Relaxed structures from a DFT study of H on N's site at the threading screw (c-type) dislocation in AlN (P63mc)

They can include metastable forms and reference structures, such as a clean host or a free molecule. Learned potentials proposed many of the starting structures, and made any amorphous part.

The defect in the dipole's cell (Al336HN335, charge -2), relaxed in r2SCAN:
672
Lattice="17.0646 -18.8737 2.4891 20.2065 18.8737 -2.4891 0 0 9.9566" pbc="T T T"
N 26.642 11.696 -1.422
N 17.375 11.67 -1.321
N 15.818 14.347 -1.295
N 20.459 11.689 -1.2
N 23.551 11.699 -1.236
N 18.901 14.399 -1.083
Al 14.234 9.882 -1.022
N 22 14.404 -1.04
Al 26.666 9.89 -0.884
Al 15.805 7.215 -0.825
Al 25.113 7.198 -0.77
Al 17.352 9.881 -0.762
Al 15.786 12.552 -0.814
N 20.428 17.105 -0.778
Al 18.906 7.185 -0.653
Al 20.454 9.884 -0.654
Al 23.559 9.891 -0.697
Al 25.114 12.583 -0.675
Al 17.356 4.499 -0.563
Al 23.576 4.489 -0.55
Al 22.013 7.187 -0.634
Al 18.894 12.582 -0.612
Al 22.002 12.585 -0.569
Al 20.464 4.491 -0.481
Al 17.314 15.266 -0.484
Al 20.435 15.275 -0.374
N 4.899 4.504 -0.103
Al 1.774 0.883 0.099
Al 4.878 0.884 0.097
Al 35.922 0.879 0.144
N 7.97 4.608 0.1
Al 14.134 -0.921 0.197
Al 26.6 -0.923 0.211
N 31.191 1.909 0.237
N 9.326 2.069 0.172
N 32.835 4.553 0.199
Al 7.926 0.93 0.255
Al 32.766 0.898 0.312
N 9.594 7.197 0.402
Al 15.783 -3.577 0.491
Al 25.11 -3.59 0.503
Al 29.571 -1.171 0.455
Al 6.439 3.595 0.486
N 11.158 9.882 0.541
N 11.072 -4.489 0.601
N 11.154 4.492 0.59
N 29.69 4.571 0.632
N 29.785 -4.55 0.652
Al 11.059 1.501 0.671
Al 12.675 -3.522 0.823
Al 7.973 6.346 0.809
N 12.709 7.191 0.759
Al 26.621 -6.34 0.879
Al 28.123 -3.727 0.898
Al 31.302 3.645 0.913
Al 9.44 3.767 0.885
N 28.174 7.23 0.855
N 14.263 9.884 0.88
N 12.873 1.954 1.04
N 26.627 9.898 1.016
N 7.976 -4.476 1.057
N 31.276 -1.87 1.139
N 28.06 1.931 1.133
N 14.283 4.545 1.095
N 26.58 4.559 1.075
N 15.82 7.199 1.075
N 25.067 7.217 1.128
N 17.366 9.887 1.135
N 15.82 12.583 1.078
Al 11.135 -6.276 1.177
N 9.557 -1.734 1.224
Al 11.116 6.298 1.167
N 18.905 7.175 1.247
N 20.452 9.892 1.246
N 23.536 9.907 1.203
N 25.087 12.606 1.227
Al 9.571 -8.979 1.31
Al 29.743 -6.302 1.268
N 4.896 -4.469 1.35
N 17.351 4.466 1.337
Al 29.768 6.324 1.258
N 21.993 7.186 1.267
Al 12.675 8.993 1.316
N 18.91 12.6 1.286
N 21.996 12.605 1.331
N 20.447 4.469 1.421
N 23.536 4.483 1.351
N 17.364 15.306 1.405
Al 8.015 -6.293 1.549
Al 9.564 -3.615 1.514
N 6.419 -1.77 1.533
Al 29.583 0.991 1.519
N 25.071 1.779 1.522
Al 28.177 3.708 1.513
Al 28.217 9.002 1.455
Al 14.23 11.684 1.477
N 20.448 15.302 1.524
Al 31.271 -3.619 1.643
N 15.779 1.744 1.574
Al 12.706 3.676 1.558
Al 14.239 6.338 1.573
Al 26.647 6.331 1.614
Al 15.79 8.999 1.622
N 3.335 -1.767 1.678
N 34.352 -1.761 1.663
N 18.892 1.763 1.659
N 21.999 1.766 1.656
Al 25.1 8.996 1.708
Al 26.649 11.662 1.662
Al 17.341 6.29 1.808
Al 23.557 6.293 1.84
Al 18.897 8.981 1.798
Al 22.002 8.987 1.828
Al 17.342 11.681 1.754
Al 23.55 11.688 1.843
Al 15.768 14.384 1.757
Al 6.461 -3.606 1.919
Al 15.781 3.603 1.91
Al 25.117 3.609 1.914
Al 20.452 6.286 1.901
Al 20.445 11.683 1.876
N 17.318 -0.932 1.985
N 20.446 -0.927 1.967
N 23.567 -0.929 1.991
N 1.777 0.924 2.001
N 4.884 0.931 2.003
N 35.928 0.928 2.042
Al 18.88 14.379 1.996
Al 21.993 14.38 2.037
Al 3.345 -3.598 2.083
N 14.109 -0.975 2.117
N 26.687 -0.935 2.1
N 7.933 0.944 2.12
Al 26.626 0.924 2.143
Al 18.897 3.595 2.064
Al 22.01 3.595 2.067
Al 7.87 -0.882 2.23
Al 10.666 -0.715 2.204
Al 14.149 0.945 2.183
N 32.778 0.936 2.208
N 18.85 -14.38 2.339
N 18.887 -3.612 2.252
N 22.008 -3.613 2.263
Al 32.69 -0.966 2.313
Al 4.875 -0.91 2.343
Al 17.334 0.908 2.328
Al 23.57 0.915 2.33
Al 20.42 17.071 2.291
N 15.726 -14.377 2.433
N 20.438 -6.295 2.433
N 15.765 -3.615 2.386
N 25.134 -3.614 2.406
Al 1.771 -0.911 2.388
Al 35.908 -0.915 2.392
Al 20.456 0.908 2.353
N 10.963 1.001 2.431
N 6.46 3.62 2.392
N 17.306 -11.688 2.517
N 20.417 -11.682 2.487
N 18.873 -8.99 2.518
N 17.327 -6.296 2.488
N 23.557 -6.301 2.526
N 23.516 -11.651 2.606
N 15.769 -8.994 2.631
N 21.981 -8.98 2.55
N 14.2 -11.66 2.691
N 25.103 -8.998 2.731
N 14.216 -6.329 2.69
N 12.646 -3.673 2.728
Al 15.759 -1.766 2.724
Al 18.894 -1.78 2.655
Al 22.018 -1.778 2.662
Al 3.328 1.779 2.683
N 9.545 3.693 2.745
N 8.018 6.32 2.709
N 26.669 -6.319 2.776
N 28.26 -3.664 2.758
Al 25.147 -1.762 2.765
Al 6.417 1.785 2.78
Al 34.364 1.751 2.818
N 31.287 3.737 2.788
Al 17.292 -15.301 2.885
Al 20.401 -15.298 2.862
N 12.648 -8.973 2.883
Al 20.453 -4.474 2.903
N 9.604 8.974 2.882
Al 14.178 -15.301 3.049
Al 18.864 -12.601 3.036
N 11.081 -11.647 2.988
Al 17.344 -4.476 2.962
Al 23.568 -4.472 2.983
Al 4.891 4.482 2.972
Al 15.76 -12.6 3.136
Al 21.961 -12.588 3.083
Al 17.331 -9.9 3.144
Al 20.427 -9.887 3.107
Al 18.891 -7.183 3.066
Al 21.99 -7.172 3.091
N 11.089 -6.287 3.079
Al 28.294 -1.814 3.12
Al 9.483 1.849 3.052
N 11.157 6.269 3.068
Al 23.517 -9.869 3.221
N 9.534 -8.968 3.209
Al 15.798 -7.2 3.191
N 29.793 -6.287 3.172
Al 14.253 -4.53 3.174
Al 31.355 1.943 3.241
Al 7.967 4.52 3.23
N 29.737 6.342 3.155
N 12.713 8.959 3.217
Al 14.23 -9.882 3.324
Al 25.091 -7.187 3.268
Al 26.666 -4.487 3.253
Al 12.735 -1.95 3.312
H 29.998 -1.326 3.304
Al 32.877 4.537 3.279
Al 12.669 -12.565 3.38
N 7.955 -6.317 3.45
N 9.423 -3.716 3.384
N 29.641 1.215 3.362
N 28.113 3.76 3.391
N 28.191 9.013 3.354
N 14.277 11.654 3.373
Al 26.636 -9.878 3.472
Al 12.684 -7.189 3.475
N 12.674 3.521 3.456
N 14.253 6.264 3.468
N 26.613 6.343 3.515
Al 9.563 7.188 3.472
N 15.815 8.963 3.52
Al 11.123 -9.876 3.617
Al 28.2 -7.183 3.579
N 31.359 -3.526 3.554
N 25.082 9.004 3.608
Al 11.128 9.883 3.62
N 17.384 11.656 3.649
N 26.635 11.684 3.563
N 15.87 14.334 3.641
Al 11.105 -4.501 3.666
Al 11.073 4.491 3.686
Al 29.768 4.541 3.725
N 17.355 6.261 3.707
N 23.539 6.282 3.741
N 18.915 8.964 3.697
N 22.001 8.982 3.729
N 23.55 11.703 3.743
Al 9.568 -7.195 3.834
Al 29.767 -4.479 3.77
N 6.424 -3.57 3.829
N 10.964 -1.372 3.799
N 15.794 3.559 3.802
N 25.083 3.589 3.82
N 20.452 6.268 3.801
Al 12.665 7.184 3.849
N 20.463 11.685 3.777
Al 28.216 7.214 3.931
N 18.921 14.386 3.896
N 22.009 14.404 3.938
N 3.333 -3.568 3.983
N 26.582 0.897 4.005
Al 28.061 2.009 4.045
N 18.896 3.569 3.962
N 21.994 3.572 3.966
Al 14.231 9.875 3.96
N 7.895 -0.866 4.076
N 14.142 0.866 4.099
Al 14.207 4.485 4.149
Al 26.661 9.884 4.1
Al 15.806 12.547 4.146
Al 7.964 -4.586 4.173
Al 9.284 -2.048 4.21
N 4.868 -0.876 4.243
N 32.798 -0.854 4.223
N 17.324 0.875 4.222
N 23.544 0.883 4.231
Al 26.638 4.573 4.194
Al 15.783 7.183 4.152
Al 25.099 7.214 4.215
Al 17.349 9.867 4.212
N 20.464 17.106 4.194
N 1.778 -0.878 4.286
N 35.94 -0.874 4.284
N 20.445 0.88 4.252
Al 12.49 1.771 4.263
Al 18.896 7.178 4.324
Al 22.004 7.188 4.346
Al 20.451 9.881 4.323
Al 23.554 9.896 4.283
Al 25.114 12.586 4.304
Al 4.893 -4.497 4.428
Al 17.328 4.488 4.413
Al 23.564 4.496 4.43
Al 18.899 12.571 4.365
Al 22.004 12.585 4.409
Al 20.452 4.49 4.497
Al 17.344 15.256 4.483
N 15.82 -1.822 4.62
N 18.908 -1.81 4.554
N 22.017 -1.811 4.562
Al 31.147 -1.692 4.594
N 3.356 1.806 4.585
Al 15.728 1.801 4.595
Al 25.133 1.806 4.634
Al 20.449 15.274 4.599
Al 6.42 -1.806 4.669
N 25.127 -1.816 4.663
Al 34.344 -1.801 4.699
N 6.498 1.806 4.682
Al 18.887 1.803 4.728
Al 22.012 1.805 4.737
N 34.399 1.815 4.72
N 17.296 -15.266 4.786
N 20.411 -15.265 4.763
N 20.457 -4.498 4.804
Al 3.328 -1.805 4.761
N 14.175 -15.264 4.948
N 18.868 -12.582 4.937
N 17.345 -4.504 4.862
N 23.578 -4.506 4.885
N 28.187 -1.964 4.925
N 9.679 1.852 4.909
N 4.922 4.493 4.876
N 15.753 -12.577 5.037
N 21.978 -12.575 4.984
N 17.329 -9.897 5.045
N 20.435 -9.886 5.008
N 18.892 -7.195 4.968
N 22.002 -7.191 4.992
Al 20.467 -0.884 5.043
N 23.541 -9.883 5.12
N 15.795 -7.222 5.091
N 14.277 -4.605 5.071
N 26.687 -4.561 5.14
N 12.922 -2.065 5.144
Al 17.368 -0.883 5.056
Al 23.577 -0.878 5.066
Al 1.788 0.883 5.079
Al 4.912 0.881 5.086
Al 35.946 0.876 5.13
N 31.454 2.042 5.079
N 8.045 4.508 5.121
Al 17.278 -17.1 5.193
N 14.212 -9.869 5.224
N 25.113 -7.219 5.164
Al 26.732 -0.951 5.174
Al 14.322 -0.926 5.224
Al 8.11 0.923 5.185
N 32.865 4.585 5.178
N 12.653 -12.528 5.275
Al 18.909 -3.577 5.33
Al 22.017 -3.576 5.339
Al 32.849 0.903 5.293
Al 29.882 1 5.298
Al 18.852 -14.401 5.416
N 12.655 -7.19 5.378
N 9.606 7.18 5.37
Al 15.745 -14.403 5.509
N 11.095 -9.863 5.516
N 28.243 -7.22 5.477
Al 20.447 -6.275 5.51
Al 15.808 -3.593 5.453
Al 25.129 -3.582 5.484
Al 6.463 3.577 5.48
N 11.157 9.86 5.518
Al 17.321 -11.701 5.594
Al 20.417 -11.691 5.564
Al 18.884 -8.987 5.595
Al 21.979 -8.976 5.63
Al 17.351 -6.284 5.563
Al 23.552 -6.278 5.604
N 11.094 -4.487 5.566
Al 11.19 -1.495 5.648
N 11.175 4.49 5.58
N 29.74 4.55 5.619
Al 23.507 -11.674 5.693
Al 15.797 -9 5.712
N 9.541 -7.182 5.734
N 29.84 -4.523 5.659
N 12.706 7.175 5.746
Al 14.23 -11.672 5.77
Al 25.083 -8.993 5.808
Al 14.277 -6.341 5.783
Al 26.647 -6.307 5.849
Al 28.2 -3.577 5.837
Al 9.571 3.524 5.805
Al 8.011 6.289 5.779
N 28.185 7.226 5.829
Al 12.809 -3.762 5.857
N 28.217 1.859 5.878
Al 31.36 3.664 5.927
N 14.265 9.86 5.858
Al 12.682 -8.984 5.962
N 9.376 -1.949 6.022
N 14.273 4.477 6.032
N 15.816 7.174 6.048
N 26.642 9.912 5.998
N 15.862 12.503 6.046
Al 11.123 -11.663 6.071
Al 11.134 -6.291 6.143
N 7.966 -4.539 6.077
N 26.647 4.516 6.086
N 25.089 7.205 6.113
N 17.379 9.854 6.111
N 12.693 1.737 6.197
Al 11.113 6.277 6.157
Al 29.774 6.311 6.229
N 18.912 7.165 6.225
N 22.005 7.179 6.247
N 20.461 9.884 6.225
N 23.547 9.904 6.183
N 25.102 12.614 6.202
Al 9.574 -8.981 6.288
Al 29.749 -6.291 6.256
N 4.898 -4.463 6.328
N 17.355 4.467 6.316
N 23.565 4.465 6.331
Al 12.676 8.977 6.296
N 18.923 12.582 6.267
N 22.008 12.602 6.309
N 31.501 -1.847 6.442
N 20.461 4.465 6.399
Al 28.225 9.001 6.432
Al 14.239 11.66 6.445
N 17.384 15.276 6.392
Al 9.544 -3.67 6.538
N 25.187 1.731 6.537
N 15.829 1.77 6.499
Al 12.684 3.618 6.49
Al 28.257 3.574 6.492
Al 14.235 6.294 6.528
N 20.467 15.299 6.499
Al 8.01 -6.332 6.552
Al 31.362 -3.66 6.632
N 34.48 -1.782 6.6
N 6.47 -1.741 6.565
N 18.915 1.765 6.63
N 22.032 1.762 6.638
Al 26.674 6.306 6.599
Al 15.792 8.978 6.595
Al 26.674 11.691 6.64
N 3.358 -1.762 6.663
Al 25.115 8.995 6.686
Al 17.368 11.636 6.736
Al 17.345 6.287 6.786
Al 23.572 6.282 6.818
Al 18.908 8.967 6.778
Al 22.013 8.982 6.806
Al 23.565 11.689 6.819
Al 15.853 14.25 6.767
Al 6.469 -3.6 6.899
N 20.467 -0.927 6.945
Al 15.789 3.606 6.888
Al 25.157 3.579 6.895
Al 20.461 6.281 6.88
Al 20.46 11.675 6.855
N 17.362 -0.932 6.962
N 23.588 -0.939 6.965
N 1.794 0.927 6.981
N 4.925 0.933 6.982
N 35.938 0.927 7.036
Al 18.907 3.596 7.039
Al 22.028 3.59 7.047
Al 18.907 14.365 6.972
Al 22.011 14.378 7.015
N 17.296 -17.067 7.095
Al 3.354 -3.595 7.065
N 26.776 -1.014 7.092
N 14.316 -0.941 7.088
Al 30.211 -0.536 7.126
Al 26.859 0.89 7.141
N 8.136 0.977 7.106
N 18.899 -3.613 7.232
N 22.011 -3.617 7.24
Al 8.101 -0.942 7.171
Al 11.578 0.725 7.177
Al 14.377 0.885 7.199
N 32.798 0.919 7.183
N 18.861 -14.381 7.317
Al 4.917 -0.907 7.326
Al 32.965 -0.937 7.296
Al 17.375 0.909 7.302
Al 20.481 0.908 7.329
Al 23.621 0.904 7.301
Al 20.453 17.064 7.279
N 15.741 -14.37 7.41
N 20.442 -6.3 7.411
N 15.787 -3.619 7.359
N 25.128 -3.634 7.385
N 11.288 -0.992 7.404
Al 1.799 -0.908 7.368
Al 35.973 -0.917 7.378
N 6.479 3.616 7.376
N 17.313 -11.687 7.496
N 20.426 -11.689 7.466
N 18.878 -8.993 7.497
N 21.987 -8.993 7.53
N 17.334 -6.301 7.465
N 23.555 -6.311 7.505
N 23.538 -11.686 7.589
N 15.774 -8.99 7.612
Al 18.918 -1.781 7.637
Al 22.031 -1.78 7.639
N 14.21 -11.648 7.67
N 25.101 -9.019 7.706
N 26.657 -6.367 7.741
N 14.232 -6.317 7.683
N 28.222 -3.761 7.724
N 12.704 -3.689 7.717
Al 15.831 -1.784 7.745
Al 25.156 -1.774 7.721
Al 3.349 1.78 7.658
Al 6.487 1.768 7.716
N 9.6 3.676 7.71
N 8.029 6.329 7.672
Al 20.415 -15.299 7.84
Al 34.347 1.763 7.805
N 31.282 3.671 7.82
Al 17.302 -15.3 7.862
N 12.65 -8.967 7.861
Al 17.356 -4.483 7.938
Al 20.457 -4.478 7.882
Al 14.195 -15.295 8.019
Al 18.869 -12.602 8.015
N 11.088 -11.64 7.971
Al 18.894 -7.186 8.046
N 11.093 -6.264 8.044
Al 23.561 -4.48 7.964
Al 12.765 -1.844 8.022
N 29.58 1.029 8.025
Al 4.901 4.475 7.954
Al 15.765 -12.596 8.115
Al 21.97 -12.6 8.064
Al 17.334 -9.899 8.124
Al 20.43 -9.893 8.086
Al 21.991 -7.183 8.07
N 11.16 6.289 8.059
N 29.729 6.318 8.128
Al 23.523 -9.894 8.198
N 9.539 -8.953 8.189
Al 15.806 -7.198 8.179
Al 25.081 -7.213 8.243
N 29.787 -6.339 8.151
Al 26.634 -4.555 8.209
Al 14.281 -4.516 8.202
Al 28.19 -2.002 8.215
Al 7.993 4.532 8.159
N 12.714 8.97 8.195
Al 14.234 -9.875 8.305
Al 31.132 1.868 8.286
Al 9.511 1.953 8.295
Al 32.869 4.509 8.264
N 28.192 9.005 8.331
N 14.273 11.657 8.346
Al 12.681 -12.55 8.363
Al 26.635 -9.899 8.448
Al 12.687 -7.181 8.449
N 7.996 -6.261 8.447
N 9.575 -3.516 8.437
N 28.151 3.575 8.403
N 12.823 3.719 8.36
N 14.293 6.32 8.429
N 31.467 -3.823 8.491
N 26.634 6.302 8.494
Al 9.564 7.191 8.456
N 15.825 8.983 8.495
Al 11.124 -9.871 8.598
Al 28.192 -7.211 8.558
N 29.92 -1.514 8.611
Al 11.143 4.504 8.646
N 25.092 8.995 8.584
Al 11.125 9.878 8.599
Al 11.177 -4.486 8.663
Al 29.767 -4.534 8.722
Al 29.74 4.515 8.698
N 17.366 6.271 8.689
N 23.548 6.274 8.717
N 18.917 8.97 8.678
N 22.005 8.981 8.707
Al 9.585 -7.179 8.825
N 6.455 -3.556 8.79
N 11.28 1.377 8.776
N 15.823 3.572 8.797
N 25.088 3.563 8.789
N 20.459 6.269 8.78
Al 12.681 7.198 8.815
N 18.913 3.569 8.938
N 22.004 3.57 8.945
Al 28.217 7.204 8.912
N 3.354 -3.568 8.963
N 14.349 0.869 9.046
Al 8.044 -4.481 9.131
N 8.108 -0.863 9.087
N 26.662 0.824 9.06
Al 26.668 4.504 9.142
Al 14.285 4.589 9.147
Al 31.516 -2.098 9.234
Al 9.764 -1.767 9.249
N 4.924 -0.874 9.219
N 32.937 -0.902 9.167
N 17.376 0.876 9.201
N 20.463 0.877 9.228
N 23.561 0.87 9.194
Al 28.303 1.771 9.182
Al 12.963 2.051 9.184
N 1.804 -0.88 9.267
N 35.979 -0.885 9.279
Al 4.924 -4.488 9.404
N 18.881 -1.809 9.538
N 21.994 -1.815 9.54
Al 6.523 -1.799 9.586
N 15.743 -1.806 9.647
N 25.073 -1.838 9.617
N 3.332 1.809 9.557
N 6.425 1.823 9.612
Al 15.828 1.807 9.634
Al 25.163 1.792 9.578
N 20.42 -15.264 9.74
Al 3.366 -1.804 9.733
Al 34.418 -1.824 9.723
Al 18.918 1.805 9.713
Al 22.031 1.801 9.709
N 34.34 1.808 9.708
N 17.3 -15.263 9.763
N 17.319 -4.497 9.841
N 20.443 -4.499 9.783
N 14.178 -15.264 9.922
N 18.867 -12.58 9.916
N 18.88 -7.192 9.947
N 23.559 -4.514 9.866
N 12.563 -1.851 9.879
N 15.751 -12.576 10.016
N 21.98 -12.581 9.964
N 17.32 -9.889 10.025
N 20.43 -9.887 9.987
N 21.992 -7.194 9.97
Al 17.331 -0.881 10.046
Al 20.45 -0.885 10.022
Al 23.549 -0.881 10.042
N 23.535 -9.889 10.096
N 15.769 -7.194 10.076
N 25.094 -7.239 10.142
N 26.628 -4.625 10.105
N 14.198 -4.509 10.093
N 27.957 -2.097 10.051
Al 17.287 -17.095 10.172
N 14.205 -9.87 10.204
N 12.646 -12.546 10.26
N 26.664 -9.903 10.35
N 12.641 -7.183 10.347
Al 18.893 -3.577 10.309
Al 22.004 -3.578 10.318
Al 18.857 -14.4 10.393
Al 15.744 -14.403 10.486
Al 20.417 -11.692 10.542
N 11.091 -9.868 10.496
N 28.227 -7.232 10.46
Al 17.338 -6.277 10.546
Al 20.439 -6.275 10.489
Al 17.317 -11.697 10.572
Al 18.879 -8.985 10.574
Al 21.976 -8.978 10.606
Al 23.542 -6.283 10.582
Al 14.223 -11.677 10.749
Al 23.511 -11.677 10.663
Al 15.784 -8.986 10.69
N 9.543 -7.176 10.721
Al 25.075 -9.003 10.787
Al 14.235 -6.289 10.755
Al 12.676 -8.978 10.939
Al 11.115 -11.675 11.046
N 17.278 -17.066 12.073
